Q: What does HSE06 with spin-orbit coupling where it matters, over all directions give for tetragonal Bi₃Ba₅O (I4/mcm) (remark: without spin-orbit coupling)?
A: The me* is 1.44 m_0.

Q: What does r2SCAN, without spin-orbit coupling, over all directions give for tetragonal InCu₂BSe₄ (I4̄)?
A: The me* is 0.13 m_0.

Task: estimate the r2SCAN+rVV10 result for Cs2SiF6 (Fm-3m).
Answer: me* 0.53 m_0

Task: estimate the r2SCAN result for RbBaPS4 (Pnma).
Answer: me* 0.89 m_0

Q: What does r2SCAN, without spin-orbit coupling, over all directions give for ZnBe2Te3 (Cc)?
A: The me* is 0.41 m_0.

Task: estimate the r2SCAN+rVV10, without spin-orbit coupling, over all directions result for tetragonal zinc cyanamide (I4̄2d).
Answer: me* 0.76 m_0

Task: estimate the r2SCAN, without spin-orbit coupling, over all directions result for monoclinic Y₂O₄ (C2/m).
Answer: me* 1.39 m_0

Task: estimate the HSE06 with spin-orbit coupling where it matters, over all directions result for orthorhombic AlZn₂O₂N (Cmc2₁).
Answer: me* 0.30 m_0

Q: What does HSE06 with spin-orbit coupling where it matters, over all directions give for monoclinic La₄Sr₃O₉ (Cc)?
A: The me* is 2.07 m_0.

Task: estimate the HSE06 with spin-orbit coupling where it matters, over all directions result for trigonal CaAs₂O₆ (P3̄1m).
Answer: me* 0.47 m_0

Q: What does r2SCAN, without spin-orbit coupling, over all directions give for Bi2Te2O5(TeO3)2 (P21/c)?
A: The me* is 1.60 m_0.

Task: estimate the HSE06 with spin-orbit coupling where it matters, over all directions result for cubic barium stannate.
Answer: me* 0.21 m_0
When BaSnO3 (cubic perovskite, Pm-3m) is measured, the electron mass is 0.19 m_e (film, 1.6e+19 carriers per cm³, at or below this carrier density).